{"compound": "ordered BeTe₀.₂₅S₀.₇₅", "space_group": "#215", "method": "PET-OMAD-S (machine-learned potential)", "energy of mixing from BeTe and BeS in the F-43m structure [meV/atom]": 85.15}
{"compound": "ordered BeTe₀.₅S₀.₅", "space_group": "#115", "method": "PET-OMAD-S (machine-learned potential)", "energy of mixing from BeTe and BeS in the F-43m structure [meV/atom]": 101.0}